Calculated properties

Q: What does SevenNet-l3i5 (machine-learned potential) give for the (111) surface of Cs2HfCl6 in Fm-3m (5.9 Å film)?
A: The surface energy is 0.04 J/m2.

Q: What does PET-OMat-S (machine-learned potential) give for the CaIn (1 0 0) surface in No. 139 (3.6 Å film)?
A: The surface energy is 0.81 J/m2.

Task: estimate the GGA-PBE result for the chalcopyrite magnesium silicon nitride (1 1 0) surface in No. 122 (4.9 Å film).
Answer: surface energy 2.02 J/m2

Q: What does GGA-PBE give for the Ru2GaP (1 0 0) surface in No. 4 (14.3 Å film)?
A: The surface energy is 1.90 J/m2.

Task: estimate the GGA-PBE result for the SrAgNiAs2 (1 0 0) surface in No. 119 (6.4 Å film) (remark: doubtful: it includes the strain energy of another functional's geometry).
Answer: surface energy 0.69 J/m2

Q: What does LDA give for the MgCdZn2S4 (0 1 0) surface in No. 8 (9.8 Å film) (remark: doubtful: it includes the strain energy of another functional's geometry)?
A: The surface energy is 0.63 J/m2.

Q: What does GGA-PBE give for the WMoN2 (11-20) surface in No. 156 (5.9 Å film)?
A: The surface energy is 1.24 J/m2.

Q: What does LAK give for the RbTlO (1 0 0) surface in No. 129 (12.7 Å film) (remark: doubtful: it includes the strain energy of another functional's geometry)?
A: The surface energy is 0.29 J/m2.

Q: What does GGA-PBE give for the monoclinic aluminum niobate (1 0 0) surface in No. 12 (11.7 Å film)?
A: The surface energy is 1.35 J/m2.

Task: estimate the GGA-PBE result for the RuFe2Ni (1 1 0) surface in No. 123 (4.2 Å film).
Answer: surface energy 2.01 J/m2

Q: What does LDA give for the (010) surface of InGaAs2 in Cm (10.5 Å film) (remark: doubtful: it includes the strain energy of another functional's geometry)?
A: The surface energy is 0.67 J/m2.

Task: estimate the LDA result for the TiReFeCo (1 1 0) surface in No. 99 (4.2 Å film).
Answer: surface energy 2.65 J/m2

Task: estimate the LDA result for the Ta2W (1 0 0) surface in No. 69 (8.1 Å film) (remark: doubtful: it includes the strain energy of another functional's geometry).
Answer: surface energy 3.62 J/m2

Q: What does GGA-PBE give for the (010) surface of Nb2AsP in Imm2 (3.4 Å film)?
A: The surface energy is 1.79 J/m2.

Task: estimate the GGA-PBE result for the cubic aluminum nitride (1 1 0) surface in No. 216 (9.3 Å film) (remark: doubtful: it includes the strain energy of another functional's geometry).
Answer: surface energy 2.29 J/m2

Task: estimate the vdW-DF-cx result for the InAlO3 (11-20) surface in No. 161 (5.2 Å film) (remark: doubtful: it includes the strain energy of another functional's geometry).
Answer: surface energy 1.54 J/m2

Q: What does GGA-PBEsol give for the VPtNi (0 0 1) surface in No. 15 (8.5 Å film)?
A: The surface energy is 2.38 J/m2.

Task: estimate the r²SCAN result for the (100) surface of SrCl2 in Pnnm (9.9 Å film).
Answer: surface energy 0.29 J/m2

Task: estimate the r²SCAN result for the wurtzite indium antimonide (10-10) surface (15.9 Å film).
Answer: surface energy 0.38 J/m2

Task: estimate the MACE-MPA-0 (machine-learned potential) result for the (110) surface of CoNi2Cu3 in Pmmm (6.2 Å film).
Answer: surface energy 1.63 J/m2

Task: estimate the GGA-PBE result for the B1 cadmium oxide (0 0 1) surface (16.7 Å film).
Answer: surface energy 0.55 J/m2
As measured, CdO (Fm-3m) has a mean surface energy of 0.5 J/m² (rough surface enthalpy from heat of dissolution of powder, heat of solution calorimetry).

Q: What does PET-OMat-S (machine-learned potential) give for the (110) surface of rock-salt SnSe in Fm-3m (10.5 Å film)?
A: The surface energy is 0.36 J/m2.

Q: What does GGA-PBE give for the (110) surface of chalcopyrite CuGaSe2 in I-42d (5.9 Å film) (remark: doubtful: it includes the strain energy of another functional's geometry)?
A: The surface energy is 0.30 J/m2.

Q: What does GGA-PBE give for the lithium fluoride (1 1 0) surface in No. 225 (15.6 Å film) (remark: doubtful: it includes the strain energy of another functional's geometry)?
A: The surface energy is 0.75 J/m2.
As measured, LiF (Fm-3m) has a surface energy of 0.34 J/m² (experimental).